Crystal & Space group & System & Functional & Remark & Result \\
\hline
Ga4MgO7 & C2/c & magnesium-site sodium, 1 in every 4 substituted & PBEsol & - & net spin magnetic moment per cell 1 μ_B; highest spin magnetic moment among all atomic sites 0.211 μ_B \\
Sc4YN5 & I4/m & - & r²SCAN & - & computed lowest direct band-gap energy E_dir 1.023 eV \\
BiSbOS2 & P4/nmm & sulfur-site phosphorus (1-fold site), with 25% phosphorus & mTASK & doubtful: the moment doesn't fit the electron count, so bands are partly filled on this k-mesh & net spin magnetic moment per cell 0.679 μ_B; highest spin magnetic moment among all atomic sites 0.252 μ_B \\
Al4Co2Mn & R-3m & manganese-site iron, 1 in every 6 substituted & r²SCAN & - & a-axis length 4.069 angstrom; lattice constant c 19.33 angstrom; average distance from the impurity site to the 14 nearest atoms 2.654 angstrom; change in average atomic volume -0.219 % \\